DFT results

DFT (r2SCAN) run on IrPtSi2 (space group P21/m), (010) surface, 3.6 Å film finished: electronic density of states near the Fermi level (within about 0.2 eV) = 0.471 states/eV per atom
DFT (r2SCAN) run on intermetallic Fe4Co (space group No. 12), (100) slab, 6.9 Å film (remark: doubtful) finished: electronic density of states near the Fermi level (within about 0.2 eV) = 1.822 states/eV per atom
revPBE run on YTlGe (space group Cmcm), (010) surface, 20.7 Å film (remark: doubtful) finished: electronic density of states near the Fermi level (within about 0.2 eV) = 0.497 states/eV per atom
DFT (PBEsol) run on CoNiCu (space group P3m1), (11-20) surface, 6.2 Å film finished: electronic density of states near the Fermi level (within about 0.2 eV) = 1.138 states/eV per atom, spin polarization ratio near the Fermi energy = -68.59 %, maximum atom-resolved spin moment = 1.857 μB
WC run on tetragonal tungsten disilicide, (100) slab, 8.1 Å film finished: electronic density of states near the Fermi level (within about 0.2 eV) = 0.574 states/eV per atom
r²SCAN+rVV10 run on Ti2Te2P (space group R-3m) finished: electronic density of states near the Fermi level (within about 0.2 eV) = 0.410 states/eV per atom
DFT (r2SCAN) run on ordered Zr0.5Ti0.5Si (space group No. 31), (100) slab, 5.5 Å film finished: electronic density of states near the Fermi level (within about 0.2 eV) = 0.461 states/eV per atom
DFT (PBEsol) run on lanthanum gold germanide (LaAuGe) (space group No. 186), (11-20) slab, 6.7 Å film finished: electronic density of states near the Fermi level (within about 0.2 eV) = 0.561 states/eV per atom
DFT (LDA) run on zinc-blende gallium bismuthide (space group No. 216), (110) slab, 6.7 Å film finished: electronic density of states near the Fermi level (within about 0.2 eV) = 0.165 states/eV per atom
DFT (PBEsol) run on zinc (Zn), thin film exposing the (0001) face, about 7 Å thick finished: electronic density of states near the Fermi level (within about 0.2 eV) = 0.219 states/eV per atom
DFT (PBEsol) run on manganese telluride (MnTe) (space group No. 225), (110) slab, 5.9 Å film (remark: not the ground state) finished: electronic density of states near the Fermi level (within about 0.2 eV) = 0.793 states/eV per atom, spin polarization ratio near the Fermi energy = 5.71 %, maximum atom-resolved spin moment = 3.949 μB
DFT (PBEsol) run on C54-titanium disilicide, (001) slab, 10.6 Å film finished: electronic density of states near the Fermi level (within about 0.2 eV) = 0.585 states/eV per atom
DFT (PBE) run on intermetallic BaAl4 (space group No. 139) finished: electronic density of states near the Fermi level (within about 0.2 eV) = 0.265 states/eV per atom
DFT (PBE) run on fcc palladium finished: electronic density of states near the Fermi level (within about 0.2 eV) = 2.128 states/eV per atom, ⟨vF⟩ = 2.929 10⁵ m/s
AM05 run on intermetallic TiVMnFe (space group No. 99), (110) slab, 8.1 Å film (remark: doubtful) finished: electronic density of states near the Fermi level (within about 0.2 eV) = 1.042 states/eV per atom
DFT (PBEsol) run on L10 NiFe, (110) slab, 10.7 Å film (remark: doubtful) finished: electronic density of states near the Fermi level (within about 0.2 eV) = 0.969 states/eV per atom, spin polarization ratio near the Fermi energy = -50.78 %
rev-vdW-DF2 run on CoNi2Al3 (space group P-3m1), (10-10) surface, 17.5 Å film finished: electronic density of states near the Fermi level (within about 0.2 eV) = 0.637 states/eV per atom
DFT (PBE) run on Y2In (space group P63/mmc), (11-20) surface, 5.3 Å film finished: electronic density of states near the Fermi level (within about 0.2 eV) = 1.632 states/eV per atom
DFT (r2SCAN) run on Pt3TeSSe4 (space group No. 8) finished: electronic density of states near the Fermi level (within about 0.2 eV) = 0.196 states/eV per atom
DFT (r2SCAN) run on LaNiSi2 (space group Cmcm), (001) surface, 8.2 Å film finished: electronic density of states near the Fermi level (within about 0.2 eV) = 0.543 states/eV per atom
DFT (LDA) run on HfSnSe2Te2 (space group No. 6), 2D form, 1 layer finished: electronic density of states near the Fermi level (within about 0.2 eV) = 0.209 states/eV per atom
DFT (LDA) run on TaMoS4 (space group Pm), sheet, 1 layer finished: electronic density of states near the Fermi level (within about 0.2 eV) = 0.457 states/eV per atom
RPBE run on ordered Hf0.5Ti0.5N (space group No. 164), (10-10) slab, 7.9 Å film finished: electronic density of states near the Fermi level (within about 0.2 eV) = 0.389 states/eV per atom
DFT (PBEsol) run on indium lithium oxide (InLiO), thin film exposing the (110) face, about 9 Å thick (on the ordered crystal's own axes), with Tl for the outermost In finished: electronic density of states near the Fermi level (within about 0.2 eV) = 0.211 states/eV per atom